{"formula": "FePSe", "sg": "Pmn21", "xc": "r2SCAN meta-GGA", "3d-projected local density of states at the Fermi level per eV per iron atom": 0.13, "3p-projected local density of states at the Fermi level per eV per phosphorus atom": 0.044, "4p-projected local density of states at the Fermi level per eV per selenium atom": 0.12}
{"formula": "Y₆NiSb₂", "sg": "P-62m", "xc": "r2SCAN+rVV10", "4d-projected local density of states at the Fermi level per eV per yttrium atom": 0.68, "3d-projected local density of states at the Fermi level per eV per nickel atom": 0.24, "5s-projected local density of states at the Fermi level per eV per antimony atom": 0.010, "5p-projected local density of states at the Fermi level per eV per antimony atom": 0.083}
{"formula": "double perovskite La₂CuIrO₆", "sg": "P-1", "xc": "r2SCAN+U", "5d-projected local density of states at the Fermi level per eV per lanthanum atom": 0.009, "4f-projected local density of states at the Fermi level per eV per lanthanum atom": 0.005, "3d-projected local density of states at the Fermi level per eV per copper atom": 0.015, "5d-projected local density of states at the Fermi level per eV per iridium atom": 0.35, "2p-projected local density of states at the Fermi level per eV per oxygen atom": 0.037}
{"formula": "Y₃Rh₄Ga₂", "sg": "C2/m", "xc": "r2SCAN meta-GGA", "4d-projected local density of states at the Fermi level per eV per yttrium atom": 0.49, "4d-projected local density of states at the Fermi level per eV per rhodium atom": 0.34, "4s-projected local density of states at the Fermi level per eV per gallium atom": 0.038, "4p-projected local density of states at the Fermi level per eV per gallium atom": 0.47}
{"formula": "Ba3SbO", "sg": "Pm-3m", "xc": "r2SCAN+rVV10", "5d-projected local density of states at the Fermi level per eV per barium atom": 0.78, "5s-projected local density of states at the Fermi level per eV per antimony atom": 0.008, "5p-projected local density of states at the Fermi level per eV per antimony atom": 0.085, "2p-projected local density of states at the Fermi level per eV per oxygen atom": 0.015}
{"formula": "Ca₆Ag₃Ge₅", "sg": "Cm", "xc": "r2SCAN meta-GGA", "3d-projected local density of states at the Fermi level per eV per calcium atom": 0.32, "4d-projected local density of states at the Fermi level per eV per silver atom": 0.058, "4s-projected local density of states at the Fermi level per eV per germanium atom": 0.010, "4p-projected local density of states at the Fermi level per eV per germanium atom": 0.44}
{"formula": "NiPt3Ge4", "sg": "Pm", "xc": "r2SCAN meta-GGA", "3d-projected local density of states at the Fermi level per eV per nickel atom": 0.50, "5d-projected local density of states at the Fermi level per eV per platinum atom": 0.20, "4s-projected local density of states at the Fermi level per eV per germanium atom": 0.079, "4p-projected local density of states at the Fermi level per eV per germanium atom": 0.19}
{"formula": "V2WMo", "sg": "F-43m", "xc": "r2SCAN meta-GGA", "3d-projected local density of states at the Fermi level per eV per vanadium atom": 1.10, "5d-projected local density of states at the Fermi level per eV per tungsten atom": 0.40, "4d-projected local density of states at the Fermi level per eV per molybdenum atom": 0.43}
{"formula": "Nb₂Ni₄Zn₃", "sg": "P-3m1", "xc": "r2SCAN meta-GGA", "4d-projected local density of states at the Fermi level per eV per niobium atom": 1.23, "3d-projected local density of states at the Fermi level per eV per nickel atom": 0.73, "3d-projected local density of states at the Fermi level per eV per zinc atom": 0.012}
{"formula": "ScIrZnGa", "sg": "F-43m", "xc": "r2SCAN meta-GGA", "3d-projected local density of states at the Fermi level per eV per scandium atom": 0.45, "5d-projected local density of states at the Fermi level per eV per iridium atom": 0.40, "3d-projected local density of states at the Fermi level per eV per zinc atom": 0.009, "4s-projected local density of states at the Fermi level per eV per gallium atom": 0.027, "4p-projected local density of states at the Fermi level per eV per gallium atom": 0.17}
{"formula": "CrGe", "sg": "Amm2", "xc": "r2SCAN meta-GGA", "3d-projected local density of states at the Fermi level per eV per chromium atom": 0.70, "4s-projected local density of states at the Fermi level per eV per germanium atom": 0.037, "4p-projected local density of states at the Fermi level per eV per germanium atom": 0.33}
{"formula": "BaSr₁₄La", "sg": "P4/mmm", "xc": "r2SCAN meta-GGA", "5d-projected local density of states at the Fermi level per eV per barium atom": 0.82, "4d-projected local density of states at the Fermi level per eV per strontium atom": 0.57, "5d-projected local density of states at the Fermi level per eV per lanthanum atom": 1.82, "4f-projected local density of states at the Fermi level per eV per lanthanum atom": 0.14}
{"formula": "Ba2Au3In5", "sg": "Ibam", "xc": "r2SCAN meta-GGA", "5d-projected local density of states at the Fermi level per eV per barium atom": 0.63, "5d-projected local density of states at the Fermi level per eV per gold atom": 0.096, "5s-projected local density of states at the Fermi level per eV per indium atom": 0.064, "5p-projected local density of states at the Fermi level per eV per indium atom": 0.54}
{"formula": "YbPuGe₂O₇", "sg": "C2", "xc": "r2SCAN+U", "2p-projected local density of states at the Fermi level per eV per oxygen atom": 0.031}
{"formula": "ZrNi₄Si₂", "sg": "P4₂/mnm", "xc": "r2SCAN meta-GGA", "4d-projected local density of states at the Fermi level per eV per zirconium atom": 0.96, "3d-projected local density of states at the Fermi level per eV per nickel atom": 0.72, "3p-projected local density of states at the Fermi level per eV per silicon atom": 0.37}
{"formula": "Ba₄AlSn₃", "sg": "Pmm2", "xc": "r2SCAN meta-GGA", "5d-projected local density of states at the Fermi level per eV per barium atom": 0.41, "3p-projected local density of states at the Fermi level per eV per aluminum atom": 0.85, "5s-projected local density of states at the Fermi level per eV per tin atom": 0.011, "5p-projected local density of states at the Fermi level per eV per tin atom": 0.14}
{"formula": "LaAg₃Zn", "sg": "I4mm", "xc": "r2SCAN meta-GGA", "5d-projected local density of states at the Fermi level per eV per lanthanum atom": 1.18, "4f-projected local density of states at the Fermi level per eV per lanthanum atom": 0.14, "4d-projected local density of states at the Fermi level per eV per silver atom": 0.043, "3d-projected local density of states at the Fermi level per eV per zinc atom": 0.010}
{"formula": "Ni₃Pt₂", "sg": "P-1", "xc": "r2SCAN meta-GGA", "3d-projected local density of states at the Fermi level per eV per nickel atom": 1.01, "5d-projected local density of states at the Fermi level per eV per platinum atom": 0.54}
{"formula": "Y₅Zn₄Ga", "sg": "P4/mmm", "xc": "r2SCAN meta-GGA", "4d-projected local density of states at the Fermi level per eV per yttrium atom": 1.27, "3d-projected local density of states at the Fermi level per eV per zinc atom": 0.023, "4s-projected local density of states at the Fermi level per eV per gallium atom": 0.044, "4p-projected local density of states at the Fermi level per eV per gallium atom": 0.28}
{"formula": "ScMnCu₄In₂", "sg": "P4/mmm", "xc": "r2SCAN meta-GGA", "3d-projected local density of states at the Fermi level per eV per scandium atom": 0.73, "3d-projected local density of states at the Fermi level per eV per manganese atom": 0.44, "3d-projected local density of states at the Fermi level per eV per copper atom": 0.074, "5s-projected local density of states at the Fermi level per eV per indium atom": 0.028, "5p-projected local density of states at the Fermi level per eV per indium atom": 0.29}
{"formula": "MgZr₂Cu₆", "sg": "P6/mmm", "xc": "r2SCAN meta-GGA", "4d-projected local density of states at the Fermi level per eV per zirconium atom": 1.13, "3d-projected local density of states at the Fermi level per eV per copper atom": 0.096}
{"formula": "TaNi6In", "sg": "P4/mmm", "xc": "r2SCAN meta-GGA", "5d-projected local density of states at the Fermi level per eV per tantalum atom": 0.088, "3d-projected local density of states at the Fermi level per eV per nickel atom": 0.10, "5s-projected local density of states at the Fermi level per eV per indium atom": 0.022, "5p-projected local density of states at the Fermi level per eV per indium atom": 0.18}
{"formula": "La₂Ag₄Ga₃Sn", "sg": "P-4m2", "xc": "r2SCAN meta-GGA", "5d-projected local density of states at the Fermi level per eV per lanthanum atom": 0.94, "4f-projected local density of states at the Fermi level per eV per lanthanum atom": 0.11, "4d-projected local density of states at the Fermi level per eV per silver atom": 0.085, "4s-projected local density of states at the Fermi level per eV per gallium atom": 0.054, "4p-projected local density of states at the Fermi level per eV per gallium atom": 0.58, "5s-projected local density of states at the Fermi level per eV per tin atom": 0.049}
{"formula": "ScPdAu", "sg": "Cmcm", "xc": "r2SCAN meta-GGA", "3d-projected local density of states at the Fermi level per eV per scandium atom": 0.83, "4d-projected local density of states at the Fermi level per eV per palladium atom": 0.23, "5d-projected local density of states at the Fermi level per eV per gold atom": 0.050}